First-principles data

formula, space group, case, theory, "E − E(P3m1 order, 40% unlike pairs) [meV/atom]"
In₂GaAlN₄, "P3m1, #156", P3m1 order with 20% unlike pairs, DFT (PBE), 1.190